| compound | system | method | result |
|---|---|---|---|
| the second intermediate in the aqueous cleavage of the Si-Ge bond of Si(GeH3)(OH)2-GeH3 (a cluster model of SiGe) by HF2⁻ with NH4⁺ | 3 further explicit waters, etchant at 1 mol/L, its parts already together, associative path; at this point: with the bond broken and a new group on the center | ωB97M-V/SMD//B3LYP-D4 | IAO-derived charge of the silicon center 1.61 e; intrinsic atomic orbital (IAO) charge of the departing germanium -0.35 e; Wiberg index of the Si–F bond just formed 0.62 |
| fourth transition state in the aqueous cleavage of the Si-Si bond of SiH-Si at a corner of a ten-atom cage cut from silicon and capped with H, as on a (111) face (a cluster model of silicon) by F⁻ | 3 further explicit waters, etchant at 1 mol/L, associative path; at this point: H transfer | ωB97M-V/SMD//B3LYP-D4 | IAO-derived charge of the silicon center 0.78 e; intrinsic atomic orbital (IAO) charge of the departing silicon -0.07 e |
| third intermediate in the aqueous cleavage of the Si-Si bond of SiHF2-SiH3 (a cluster model of silicon) by F⁻ | 3 further explicit waters, etchant at 1 mol/L, associative path; at this point: with the bond broken and a new group on the center | ωB97M-V/SMD//B3LYP-D4 | IAO-derived charge of the silicon center 1.80 e; intrinsic atomic orbital (IAO) charge of the departing silicon -0.26 e; Wiberg index of the Si–O bond just formed 0.58 |
| third transition state in the aqueous cleavage of the Si-Si bond of Si(OH)3-SiH3 (a cluster model of silicon) by water (helped by NH3) | 3 further explicit waters, etchant at 1 mol/L, associative path; at this point: H transfer | ωB97M-V/SMD//B3LYP-D4 | IAO-derived charge of the silicon center 1.91 e; intrinsic atomic orbital (IAO) charge of the departing silicon -0.05 e |
| the second transition state in the aqueous cleavage of the Si-As bond of SiH2(OH)-AsH2 (a cluster model of arsenic-doped silicon) by water | 3 further explicit waters, in pure water, direct path with no adduct; at this point: H transfer | ωB97M-V/SMD//B3LYP-D4 | IAO-derived charge of the silicon center 1.39 e; intrinsic atomic orbital (IAO) charge of the departing arsenic -0.51 e |
| third intermediate in the aqueous cleavage of the Si-Sn bond of SiH2(OH)-SnH3 (a cluster model of SiGeSn) by HF2⁻ | 3 further explicit waters, etchant at 1 mol/L, direct path with no adduct; at this point: with the bond broken and a new group on the center | ωB97M-V/SMD//B3LYP-D4 | IAO-derived charge of the silicon center 1.46 e; intrinsic atomic orbital (IAO) charge of the departing tin -0.19 e |
| the third transition state in the aqueous cleavage of the Si-Si bond of SiH2(OH)-SiH2SiH3 (a cluster model of silicon) by F⁻ | 3 further explicit waters, etchant at 1 mol/L, associative path; at this point: H transfer | ωB97M-V/SMD//B3LYP-D4 | IAO-derived charge of the silicon center 1.43 e; intrinsic atomic orbital (IAO) charge of the departing silicon -0.19 e |
| the third intermediate in the aqueous cleavage of the Si-Si bond of SiH-Si at a corner of a ten-atom cage cut from silicon and capped with H, as on a (111) face (a cluster model of silicon) by F⁻ | 3 further explicit waters, etchant at 1 mol/L, associative path; at this point: with the bond broken and a new group on the center | ωB97M-V/SMD//B3LYP-D4 | IAO-derived charge of the silicon center 0.75 e; intrinsic atomic orbital (IAO) charge of the departing silicon -0.31 e |